Simulation summary

| crystal | symmetry | method | E$_{form}$ [eV/atom] |
|---|---|---|---|
| Pt1 Si1 Zn1 | F-43m, #216 | DFT-PBEsol | -0.4 |